a-In–Ga–Zn–O with cation ratio In:Ga:Zn = 1:3:2, Ga atom (neighbours O at 1.80, 1.81, 1.85 and 1.91 Å; nearest metal Ga at 2.85 Å; 2.44 Å from the defect) at interstitial H (charge +1; as a hydroxyl; nearest metals Ga at 2.4 Å, Ga at 2.5 Å, Ga at 2.5 Å, Zn at 2.6 Å and In at 3.1 Å) | r²SCAN (remark: not checked against measurements; a learned potential made the glass; without the cell's charged background, about 0.2 eV higher per unit of positive charge; with the core hole its sign may differ) | ΔE_B(Ga 1s, initial state) with respect to the pristine-film Ga average: 0.30 eV | Ga 1s BE shift (initial state only, same atom, defective minus pristine): 0.59 eV